Simulation summary

When a Ga atom (bonded to 5 O at 1.84 to 2.09 Å) in amorphous multicomponent oxide with In, Ga and Zn cations in a mole ratio of 1:2:1 (sample 1, generated by quenching, no defect introduced) is calculated with HSE06 on r2SCAN geometries (remark: such values missed their lab check; a learned potential made the glass), the quadrupole coupling C_Q of ⁷¹Ga is -11.8 MHz.

We ran LAK on r2SCAN geometries on a Ga atom (bonded to 5 O at 1.85 to 2.22 Å) in amorphous InGaZnO4 quenched at 3 K/ps (sample 2, generated by quenching, no defect introduced) (remark: such values missed their lab check; a learned potential made the glass) and found that its quadrupole coupling C_Q of ⁷¹Ga is -17.7 MHz.

We ran r2SCAN meta-GGA on a Ga atom (bonded to 4 O at 1.80 to 1.94 Å) in amorphous multicomponent oxide with In, Ga and Zn cations in a mole ratio of 1:4:1 (sample 1, generated by quenching, no defect introduced) (remark: such values missed their lab check; a learned potential made the glass) and found that its quadrupole coupling C_Q of ⁷¹Ga is 18.0 MHz and its field-gradient asymmetry η is 0.74.

We ran HSE06 on r2SCAN geometries on a Ga atom (bonded to 5 O; 3.06 Å from the defect) at an O vacancy holding one H (charge +1; as H on metal; the missing O was bonded to 3 In and 1 Ga; nearest metals Ga at 1.9 Å, In at 2.2 Å, In at 2.5 Å, In at 2.8 Å and In at 3.2 Å) in amorphous InGaO_x (In/Ga = 1/1) (remark: such values missed their lab check; a learned potential made the glass) and found that its quadrupole coupling C_Q of ⁷¹Ga is 17.4 MHz.

We ran HSE06 on r2SCAN geometries on a Ga atom (bonded to 4 O at 1.78 to 1.97 Å) in amorphous Ga-Zn oxide (Ga:Zn = 1:2) (defect-free, quenched sample 2) (remark: such values missed their lab check; a learned potential made the glass; the sign means little, as η is near 1) and found that its quadrupole coupling C_Q of ⁷¹Ga is 28.0 MHz.

When a Ga atom (bonded to 5 O at 1.87 to 2.17 Å) in amorphous In-Ga-Zn oxide (In:Ga:Zn = 2:3:1) (defect-free, quenched sample 2) is calculated with LAK on r2SCAN geometries (remark: such values missed their lab check; a learned potential made the glass), the quadrupole coupling C_Q of ⁷¹Ga is 19.0 MHz.

When a Ga atom (with a share of the trapped electrons; neighbours O at 1.85, 1.94 and 1.97 Å; nearest metal Ga at 2.58 Å; 1.32 Å from the defect) at an O vacancy (charge 0; the missing O was bonded to 2 Ga and 1 Zn; nearest metals Ga at 1.3 Å, Ga at 1.3 Å, Zn at 3.0 Å, Zn at 3.0 Å and Zn at 3.5 Å) in amorphous multicomponent oxide with In, Ga and Zn cations in a mole ratio of 1:3:6 is calculated with LAK on r2SCAN geometries (remark: such values missed their lab check; a learned potential made the glass; includes a lasting rearrangement of the glass; the sign means little, as η is near 1), the quadrupole coupling C_Q of ⁷¹Ga is -23.0 MHz and the field-gradient asymmetry η is 0.98.

We ran HSE06 on r2SCAN geometries on a Ga atom (bonded to 4 O; 3.84 Å from the defect) at interstitial H (charge +1; as a hydroxyl; nearest metals Ga at 2.3 Å, Ga at 2.6 Å, Ga at 2.7 Å, Ga at 2.8 Å and Ga at 2.9 Å) in a-Ga2O3 (remark: such values missed their lab check; a learned potential made the glass; includes a lasting rearrangement of the glass) and found that its quadrupole coupling C_Q of ⁷¹Ga is -21.9 MHz.